When triclinic ZnIn2Se2S2 (P1) is calculated with r²SCAN+rVV10, the rms displacement u_rms of Zn along [100] at T = 298 K is 0.118 Å, the square root of the b-axis mean-square displacement of Zn at 298 K is 0.117 Å, the Zn c-axis RMS displacement at 298 K is 0.119 Å, the rms displacement u_rms of In along [100] at T = 298 K is 0.116 Å, the square root of the b-axis mean-square displacement of In at 298 K is 0.115 Å and the In c-axis RMS displacement at 298 K is 0.111 Å.